Relaxed structures from a DFT study of the etch step (*Ge)2(*GeF)GeF + Br(g) → (*Ge)2GeBrF + *GeF• (Br• breaking the Ge-Ge dimer bond) on Ge(100)-(2×1), with one F on each dimer atom

They can include metastable forms and reference structures, such as a clean host or a free molecule. Learned potentials proposed many of the starting structures, and made any amorphous part.

A slab (BrF8Ge56H16), relaxed in r2SCAN+rVV10 with the first 32 atoms held:
81
Lattice="11.3135 0 0 0 11.3135 0 0 0 27.5" pbc="T T F"
H 3.677 0.849 6.007
H 9.331 0.846 6
H 4.808 1.98 6.007
H 10.467 1.982 6
H 0.846 3.674 6
H 6.505 3.677 6.007
H 1.982 4.811 6
H 7.637 4.808 6.007
H 3.674 6.503 6
H 9.334 6.505 6.007
H 4.811 7.639 6
H 10.465 7.637 6.007
H 0.849 9.334 6.007
H 6.503 9.331 6
H 1.98 10.465 6.007
H 7.639 10.467 6
Ge 2.828 0 6.937
Ge 8.485 0 6.937
Ge 0 2.828 6.937
Ge 5.657 2.828 6.937
Ge 2.828 5.657 6.937
Ge 8.485 5.657 6.937
Ge 0 8.485 6.937
Ge 5.657 8.485 6.937
Ge 1.414 1.414 8.352
Ge 7.071 1.414 8.352
Ge 4.243 4.243 8.352
Ge 9.899 4.243 8.352
Ge 1.414 7.071 8.352
Ge 7.071 7.071 8.352
Ge 4.243 9.899 8.352
Ge 9.899 9.899 8.352
Ge 11.297 0.016 9.767
Ge 2.819 2.841 9.774
Ge 8.515 2.799 9.772
Ge 0.006 5.644 9.763
Ge 5.637 5.676 9.761
Ge 2.842 8.472 9.766
Ge 8.472 8.494 9.774
Ge 5.67 11.308 9.763
Ge 4.267 1.427 11.134
Ge 7.072 4.242 11.086
Ge 9.886 7.046 11.134
Ge 1.415 9.899 11.113
Ge 1.39 4.236 11.216
Ge 4.238 7.075 11.232
Ge 7.078 9.924 11.216
Ge 9.911 1.403 11.254
Ge 5.717 2.838 12.533
Ge 8.476 5.596 12.532
Ge 0.001 8.472 12.504
Ge 2.841 11.312 12.504
Ge 8.446 0.025 12.721
Ge 11.289 2.867 12.721
Ge 2.793 5.658 12.671
Ge 5.656 8.521 12.671
Ge 1.462 1.379 14.001
Ge 4.242 4.171 13.962
Ge 1.36 7.111 14.04
Ge 7.143 7.071 13.962
Ge 9.934 9.851 14.001
Ge 4.202 9.953 14.04
Ge 7.164 1.617 14.094
Ge 9.696 4.149 14.094
Ge 5.21 0.566 15.223
Ge 10.748 6.104 15.223
Ge 0.475 10.839 15.242
F 9.971 1.342 15.321
Ge 3.357 2.291 15.258
Ge 5.737 5.577 15.262
Ge 9.023 7.956 15.258
Ge 2.246 9.067 15.273
Ge 8.744 2.569 15.955
F 6.844 4.469 16.082
F 5.604 0.135 16.861
F 2.938 2.782 16.871
F 11.179 5.71 16.861
Br 4.629 6.685 16.919
F 8.532 8.375 16.87
F 0.206 11.108 16.932
F 2.524 8.789 16.965
